Computed values

Q: What does rev-vdW-DF2 give for an ordered monolayer of the thiol C18H38S (R-SH → RS* + ½ H2, R = octadecyl) on unmodified niobium (110) (remark: this kind of calculation missed its lab check)?
A: The surface density that minimises the energy per adsorbed molecule (3.72, 4.34 and 5.21 compared) is 4.34 molecules/nm².

Q: What does rev-vdW-DF2 give for an ordered monolayer of the carboxylic acid C7H5F9O2 (R-COOH → RCOO* + H*, R = 1H,1H,2H,2H-perfluorohexyl, H* on a surface anion) on bare ZnO(101̄0) in the wurtzite structure (remark: this kind of calculation missed its lab check)?
A: The surface density that minimises the energy per adsorbed molecule (1.99, 2.39 and 2.98 compared) is 1.99 molecules/nm².

Task: estimate the rev-vdW-DF2 result for an ordered monolayer of the phosphonic acid C18H39O3P (R-PO(OH)2 → RPO3H* + ½ H2, R = octadecyl) on uncoated RuAl(110) substrate (remark: this kind of calculation missed its lab check; r2SCAN+rVV10's magnetism here may be an artefact).
Answer: most favorable packing density by energy per molecule (3.19 or 3.99) 3.19 molecules/nm²

Q: What does rev-vdW-DF2 give for an ordered monolayer of the phosphonic acid C6H2F5O3P (R-PO(OH)2 → RPO3H* + ½ H2, R = pentafluorophenyl) on unmodified platinum (111) (remark: this kind of calculation missed its lab check; at one density or more, includes a rearrangement of the surface)?
A: The surface density that minimises the energy per adsorbed molecule (3, 3.75 and 4.28 compared) is 3.75 molecules/nm².

Task: estimate the rev-vdW-DF2 result for an ordered monolayer of the amine C4H11N (R-NH2 → RNH2*, R = butyl) on uncoated NiAl(110) substrate (remark: this kind of calculation missed its lab check).
Answer: most favorable packing density by energy per molecule (3.46 or 4.33) 3.46 molecules/nm²

Task: estimate the optB88-vdW on rev-vdW-DF2 geometries result for an ordered monolayer of the sulfonic acid C10H5F17O3S (R-SO3H → RSO3* + ½ H2, R = 1H,1H,2H,2H-perfluorodecyl) on bare Al(111) (remark: this kind of calculation missed its lab check).
Answer: surface density that minimises the energy per adsorbed molecule (2.42, 2.9 and 3.63 compared) 3.63 molecules/nm²

Task: estimate the BEEF-vdW on rev-vdW-DF2 geometries result for an ordered monolayer of the amine C18H39N (R-NH2 → RNH2*, R = octadecyl) on unmodified gold (111) (remark: this kind of calculation missed its lab check; without the herringbone reconstruction; at one density or more, not every molecule is bonded to the surface).
Answer: surface density that minimises the energy per adsorbed molecule (3.92, 4.58 and 5.49 compared) 5.49 molecules/nm²